Calculated properties

crystal, space group, theory, remark, result
monoclinic Nb2Se, C2/m, r2SCAN meta-GGA, "metallic, and in good metals electrons carry most of the heat", electronic contribution to the thermal conductivity at 300 K (Wiedemann–Franz law) 6.7 W m-1 K-1; bulk/shear modulus ratio 2.16; speed of longitudinal sound waves 5.15 km/s; transverse wave speed cT 2.75 km/s; Debye-averaged speed of sound 3.08 km/s; θ_Debye 345 K; amorphous limit of the lattice thermal conductivity 0.84 W m-1 K-1
orthorhombic KAgUS3, Cmcm, HSE06 hybrid DFT, -, theoretical bandgap 2.22 eV
orthorhombic Ba3Ga2Ge3, Cmcm, r2SCAN meta-GGA, -, R(450 nm) 51 %; R(550 nm) 48 %; R(633 nm) 46 %; R(650 nm) 45 %
monoclinic CsCN3O6, P2_1/c, r2SCAN with spin–orbit coupling, -, valence-band spin splitting 0.00 meV; k-linear spin-splitting coefficient of the valence band 0.00 eV Å; energy separation of the spin-split conduction bands 0.00 meV; CB spin-splitting coefficient α 0.00 eV Å
hexagonal Y3Mg3CuZnAl, P-6, r2SCAN meta-GGA, -, minimum magnesium–copper bond distance d_min 2.75 angstrom; minimum magnesium–aluminum bond distance d_min 2.92 angstrom; minimum magnesium–zinc bond distance d_min 2.92 angstrom; minimum yttrium–zinc bond distance d_min 3.06 angstrom
monoclinic TlCl4, C2/m, r2SCAN+rVV10, -, formation energy relative to the convex hull 37 meV per atom; cohesive energy per atom 2.28 eV per atom; mass per unit volume 3.57 g/cc; formation energy E_f calculated with spin–orbit coupling (SOC) -0.738 eV per atom
trigonal YPdPt2Ga2, P-3m1, r2SCAN meta-GGA, -, PDOS(EF) of yttrium 4d orbitals per eV per atom of Y 0.43; PDOS(EF) of palladium 4d orbitals per eV per atom of Pd 0.21; PDOS(EF) of platinum 5d orbitals per eV per atom of Pt 0.20; PDOS(EF) of gallium 4s orbitals per eV per atom of Ga 0.045; PDOS(EF) of gallium 4p orbitals per eV per atom of Ga 0.42
LaPdSb, P63mc, r2SCAN+rVV10, -, real part of the dielectric function at 633 nm 1.9; imaginary relative permittivity (2nk) at 633 nm 22